Simulation summary

We ran PBEsol on HSE06 geometries on the (V_O + B_Si) complex in zircon-type HfSiO₄ (charge +2, spin 1/2, about Cs symmetry, nucleus: Si with 4 O at 1.62 to 1.63 Å, 3.34 Å from the atom with the most spin, mean of 2 alike) (remark: the isotropic part lacks core polarization) and found that its ²⁹Si isotropic hyperfine coupling constant is 3.31 MHz and its silicon-29 dipolar hyperfine coupling constant (A∥ − A_iso)/2 is -0.22 MHz.
We ran HSE06 on r2SCAN geometries on an O atom (neighbours Ga at 1.84 Å (which has 4 O), Ga at 1.89 Å (4 O), Ga at 1.94 Å (4 O); 2.73 Å from the defect) at an O vacancy (charge +1; the missing O was bonded to 2 Ga and 1 Zn; nearest metals Ga at 1.7 Å, Zn at 1.7 Å, Ga at 2.9 Å, Ga at 3.1 Å and Ga at 3.3 Å) in amorphous In-Ga-Zn oxide (In:Ga:Zn = 1:4:1) (remark: not checked against measurements; a learned potential made the glass; this form is never the stable one in HSE06) and found that its ¹⁷O a_iso is -67.0 MHz, its oxygen-17 principal hyperfine parameter A of smallest magnitude is -58.7 MHz, its ¹⁷O hyperfine coupling A_yy (intermediate-magnitude principal value) is -59.0 MHz and its principal ¹⁷O HFCC (largest in magnitude) is -83.4 MHz.
We ran B3LYP-D4/C-PCM on the aqueous-phase first transition state for Ge-Si bond cleavage of GeH₂(OH)-SiH₃, a SiGe cluster model, by OH⁻ in the presence of N(CH₃)₄⁺ (3 further explicit waters, etchant at 1 mol/L, its parts already together, associative path; at this point: Ge-O forms and H transfer) and found that its length of the Ge–Si bond to the leaving group is 2.384 Å, its imaginary frequency (absolute value) is 817 cm-1, its internuclear distance of the nascent Ge–O bond is 2.646 Å and its angle between the forming bond and the leaving-group bond is 76 degrees.
We ran HSE06 on the point defect Ru_Ga in GaN (charge 0, spin 1/2, about Cs symmetry, nucleus: Ga with 4 N at 1.94 to 1.95 Å, 3.17 Å from the atom with the most spin, mean of 2 alike) (remark: the isotropic part lacks core polarization) and found that its Fermi contact term for ⁶⁹Ga is -13.5 MHz and its axial hyperfine coupling constant b of ⁶⁹Ga (with A∥ = a + 2b) is 1.26 MHz.